Simulation summary

bare Ni(111) surface, ordered monolayer of the thiol C6HF5S (R-SH → RS* + ½ H2, R = pentafluorophenyl), 2.75 molecules per square nanometre, with 1 in the computational cell | BEEF-vdW on rev-vdW-DF2 geometries (remark: not checked against measurements; uncertain by about 0.2 μB; a lower structure may have been missed) | spin moment of the ferromagnetic slab after coating minus that before -0.7 μB per molecule
bare Co(0001) surface, ordered monolayer of the phosphonic acid C11H26NO3P (R-PO(OH)2 → RPO3H* + ½ H2, R = 11-aminoundecyl), 3.17 molecules per square nanometre, with 1 in the computational cell | optB88-vdW on rev-vdW-DF2 geometries (remark: not checked against measurements; uncertain by about 0.2 μB) | spin moment of the ferromagnetic slab after coating minus that before 0.1 μB per molecule